First-principles data

bare Ru(0001), reaction Hf(OiPr)4 → C12H27HfO4* + H* (by C-H scission; Hf(OiPr)4 = tetraisopropoxohafnium) at a full inhibitor layer of (dimethylamino)trimethylsilane (bound by SiMe3(NMe2) → SiC5H14N* + ½ H2; 1.9 per nm²), 1.57 nm² cell / r2SCAN+rVV10 (remark: an unconfirmed saddle; the inhibitors move aside, over an unknown barrier) / Bader atomic charge of the C atom taking part in the reaction, at the transition state -0.17 e / Bader atomic charge of the H atom taking part in the reaction, at the transition state -0.04 e
a-MoO3 with 4.1 OH/nm² (Mo native oxide model), reaction Ru(C6H6)(chd) → C12H13Ru* + H* (by C-H scission; Ru(C6H6)(chd) = (benzene)(1,3-cyclohexadiene)ruthenium), 1.46 nm² surface unit cell / r2SCAN+rVV10 (remark: its electronic state is in doubt; one patch of a glass that a learned potential made) / Bader atomic charge of the C atom taking part in the reaction, at the transition state 0.33 e / Bader atomic charge of the H atom taking part in the reaction, at the transition state 0.40 e
Cu (111), bare, reaction Ta(NMe2)5 → C10H29N5Ta* + H* (by C-H scission; Ta(NMe2)5 = pentakis(dimethylamido)tantalum) at a full inhibitor layer of acetic acid (bound by AcOH → C2H3O2* + ½ H2; 6.7 per nm²), 1.48 nm² surface unit cell / r2SCAN+rVV10 (remark: the inhibitors move aside, over an unknown barrier) / Bader atomic charge of the C atom taking part in the reaction, at the transition state 0.50 e / Bader atomic charge of the H atom taking part in the reaction, at the transition state -0.18 e
W (110), bare, reaction Ru(dmpd)2 → C14H21Ru* + H* (by C-H scission; Ru(dmpd)2 = bis(2,4-dimethylpentadienyl)ruthenium), 1.13 nm² surface unit cell / r2SCAN+rVV10 (remark: crowded by its periodic images) / Bader atomic charge of the C atom taking part in the reaction, at the transition state -0.68 e / Bader atomic charge of the H atom taking part in the reaction, at the transition state -0.12 e
4H-SiC(000-1) with single-bilayer steps and hydrogen passivation everywhere but the reaction site, reaction SiCl3CH3(g) → SiCl2CH3* + Cl* (dissociative adsorption; SiCl2CH3 goes to the C atom and Cl to the Si atom) at an atom of a step's edge and a top atom bonded to it (bare Si and bare C), surface cell area 2.62 nm² / r2SCAN+rVV10 / Bader atomic charge Q(C) of the reacting atom in the transition-state structure -2.77 e / Bader atomic charge Q(Cl) of the reacting atom in the transition-state structure -0.77 e